crystal; space group; system; functional; remark; result
gaseous 1,3-diisopropyltriazene (Htriaz); -; N atom (bonded to H, N and C), gas phase, single molecule; r²SCAN on r²SCAN+rVV10 geometries; -; "ground-state q_Bader(N) -0.79 e; Bader charge of N with the core hole (hole charge included) -0.91 e"
clean (0001) face of Al2O3 in the alpha phase; -; "N atom (bonded to 2 C and Si, and to Al of the surface; one of 2 alike) of intact adsorbed SiH2(NEt2)2, adsorbed at a surface density of 0.73 × 10¹⁴ per cm²"; r²SCAN on r²SCAN+rVV10 geometries; partly dissociated, with a bond stretched by over 18%; "ground-state q_Bader(N) -1.55 e; Bader charge of N with the core hole (hole charge included) -1.34 e; ΔN_Bader of the adsorbate (core-hole state minus ground state, overestimates charge transfer) 0.14; range of initial-state N 1s core-level shifts among like atoms (max − min) 0.15 eV"
wurtzite gallium nitride; -; V_Ga-Ge_Ga associate, charge -2, atom: N with 3 Ga at 1.84 to 1.85 Å, 2.1 Å from the defect; DFT-r2SCAN; -; "N Bader charge q (ground state) -1.58 e; Δq_Bader(N) relative to the pristine bulk 0.03 e"
m-hafnia; -; N_i-Sn_Hf associate, charge +3, atom: N with 3 O at 1.39 to 1.43 Å, 1 Sn at 2.29 Å and 2 Hf at 2.81 to 2.85 Å, part of the defect; DFT-r2SCAN; -; N Bader charge q (ground state) 0.41 e
β-Si3N4(0001) (6.0 NH2/nm², 6.0 NH/nm²); -; "surface N atom (bonded to Si, and to Mo of the adsorbate; accepting an H bond from N; level with the adsorbate-free surface's top heavy atom) beside the adsorbed product of the step N-MoCl4* + N2H4 → N-MoCl3(NHNH2)* + HCl (earlier: MoCl5 binds at N-H and loses Cl as HCl), adsorbed at a surface density of 0.67 × 10¹⁴ per cm²"; r²SCAN on r²SCAN+rVV10 geometries; the product may have lower forms; "ground-state q_Bader(N) -1.50 e; Bader charge of N with the core hole (hole charge included) -1.28 e"
α-cristobalite SiO2(101) slab with single (Q3) silanols at a coverage of 4.9 nm⁻²; -; "N atom (in C8H19MoN2; bonded to C and Mo; accepting an H bond from O; one of 2 alike) of the adsorbed product of the step O-Mo(NtBu)2(NMe2)* → O-MoH(NtBu)2* + MeN=CH2 (earlier: Mo(NtBu)2(NMe2)2 binds at O-H and loses NMe2 as HNMe2), adsorbed at a surface density of 0.61 × 10¹⁴ per cm²"; r²SCAN on r²SCAN+rVV10 geometries; the product may have lower forms; "ground-state q_Bader(N) -1.12 e; Bader charge of N with the core hole (hole charge included) -1.05 e; ΔN_Bader of the adsorbate (core-hole state minus ground state, overestimates charge transfer) 0.22; range of initial-state N 1s core-level shifts among like atoms (max − min) 0.13 eV"
gaseous tris(dimethylamido)aluminium dimer ([Al(NMe2)3]2); -; "N atom (bonded to 2 C and 2 Al; one of 2 alike), gas phase, single molecule"; r²SCAN on r²SCAN+rVV10 geometries; -; "ground-state q_Bader(N) -1.54 e; Bader charge of N with the core hole (hole charge included) -1.34 e"
disilicon dinitride oxide; Cmc2_1, no. 36; Sn_Si, charge 0, atom: N with 2 Si at 1.70 Å and 1 Sn at 1.97 Å, 2.0 Å from the defect; DFT-r2SCAN; -; "N Bader charge q (ground state) -2.06 e; Δq_Bader(N) relative to the pristine bulk 0.25 e"
bixbyite indium(III) oxide; Ia-3, no. 206; H_i-N_O associate, charge 0, atom: N with 1 H at 1.03 Å, 4 In at 2.16 to 2.49 Å and 1 O at 2.79 Å, part of the defect; DFT-r2SCAN; -; N Bader charge q (ground state) -1.52 e
O(2×2)/Ru(0001) surface with hcp-site O at 1/4 ML coverage; -; N atom (bonded to 2 C and Si) of intact adsorbed SiH3(NiPr2), adsorbed at a surface density of 0.99 × 10¹⁴ per cm²; r²SCAN on r²SCAN+rVV10 geometries; at best metastable, as a reacted form is lower; ground-state q_Bader(N) -1.54 e
c-BN; -; Zn at the B position, charge -1; DFT-r2SCAN; -; "mean Bader charge per atom for 4 N atoms lying 1.8 Å from the defect center -2.16 e; mean Bader charge per atom for 12 B atoms lying 2.6 Å from the defect center 2.23 e"
bare TiN (100) substrate; -; "surface N atom (bonded to 6 Ti; 2.2 Å below the surface's top heavy atom; one of 13 alike)"; r²SCAN on r²SCAN+rVV10 geometries; -; "ground-state q_Bader(N) -1.80 e; Bader charge of N with the core hole (hole charge included) -1.51 e"
clean Rh(111); -; N atom (bonded to H and 2 Si) of intact adsorbed SiMe3(NHSiMe3), adsorbed at a surface density of 1.01 × 10¹⁴ per cm²; r²SCAN on r²SCAN+rVV10 geometries; at best metastable, as a reacted form is lower; "ground-state q_Bader(N) -1.97 e; Bader charge of N with the core hole (hole charge included) -1.59 e; ΔN_Bader of the adsorbate (core-hole state minus ground state, overestimates charge transfer) 0.36"
one nitrogen atom introduced into the amorphous WSi2 structure; -; in one cell, at the highest saddle of the easiest endless path, with nearby atoms Si 1.79, Si 1.85, Si 1.99, W 2.35 Å away; DFT-r2SCAN; a learned potential made the glass; "partial charge on nitrogen from Bader analysis -2.13 e; partial atomic volume Ω_N (rough estimate) 7.3 Å^3; max. displacement u_max of the host atoms (reached by Si) 0.89 Å"
bare RuAl (110) substrate; -; N atom (bonded to 3 C, and to Ru of the surface) of intact adsorbed NMe3, adsorbed at a surface density of 1.00 × 10¹⁴ per cm²; r²SCAN on r²SCAN+rVV10 geometries; -; "ground-state q_Bader(N) -1.07 e; Bader charge of N with the core hole (hole charge included) -1.12 e; ΔN_Bader of the adsorbate (core-hole state minus ground state, overestimates charge transfer) 0.35"
sandwich of non-crystalline HfO2 between TiN(001) slabs (oxygen content raised by 5.2 atoms per nm²); -; "added N atom (bonded to 1 N at 1.38 Å, 2 Ti at 1.99 to 2.04 Å and 1 Hf at 2.28 Å; 1.2 Å outside the electrode's outer plane) at interstitial N (1.2 Å outside the electrode's outer plane) in a stack"; DFT-r2SCAN; "one small model of the interface; the stack has a lower, rebuilt form; includes a wider rearrangement of the stack"; q_Bader(N) in the ground state -0.92 e